{"formula": "hcp hafnium metal", "xc": "AM05", "resistivity times mean free path, ρλ (along c) [10⁻¹⁶ Ω m²]": 11.21}